First-principles data

Task: estimate the r2SCAN+rVV10 shifted to the HSE06 gap result for Cs2CuBrCl6 (I4/mmm).
Answer: refractive index for 589 nm light polarised normal to the c axis 0.83 and refractive index along the c axis at 589 nm 2.42

Q: What does r²SCAN give for PrZn2Al2 (I4/mmm)?
A: The position of the reflectivity dip is 530 nm and the reflectance at the dip is 55 %.